Calculated properties

## FNiPSn in P4/mmm, under 8 GPa
DFT (PBE) results
lattice constant a: 3.756 Å
lattice constant c: 4.434 Å
density: 6.035 g/cm³
mean distance to the nearest neighbour: 2.217 Å
shortest distance from Sn to its first shell of neighbours: 2.217 Å
longest distance from Sn to its first shell of neighbours: 2.217 Å

## C2Fe3Ge in P6_3/mmc
DFT (PBE) results
lattice constant a: 2.962 Å
lattice constant c: 15.73 Å